1. stannite-type copper zinc tin selenide, -1.6% uniaxial strain along [110]: PBEsol lowest optical-branch frequency at the BZ center (negative for an imaginary mode) 55.90 1/cm
2. CaMoO$_{4}$ (calcium molybdenum oxide) in P2$_{1}$/c: PBEsol lowest optical-branch frequency at the BZ center (negative for an imaginary mode) 12.41 1/cm
3. GaAlN2 in P4/mmm: HSE06 lowest optical-branch frequency at the BZ center (negative for an imaginary mode) 234.6 1/cm
4. Fr$_{4}$Na$_{4}$Te$_{3}$Se in I4mm, +3% uniaxial strain along [110]: PBEsol lowest optical-branch frequency at the BZ center (negative for an imaginary mode) 26.26 1/cm
5. K3Ag3Sb2 in R-3m: r2SCAN lowest optical-branch frequency at the BZ center (negative for an imaginary mode) 52.59 1/cm, one-third of the trace of the high-frequency dielectric tensor 7.768, zero-frequency electronic refractive index (directional average) 2.787
6. RhPdZnAl in P4mm, at 6 GPa: MACE-MPA-0 (machine-learned potential) lowest optical-branch frequency at the BZ center (negative for an imaginary mode) 120.1 1/cm
7. SrPdF$_{6}$ in Fm$\bar{3}$m, +3% biaxial strain in the (001) plane: HSE06 lowest optical-branch frequency at the BZ center (negative for an imaginary mode) 27.52 1/cm
8. Co$_{2}$AlSi$_{2}$ in P$\bar{3}$m1, +0.75% biaxial strain in the (10-10) plane: HSE12s lowest optical-branch frequency at the BZ center (negative for an imaginary mode) 232.1 1/cm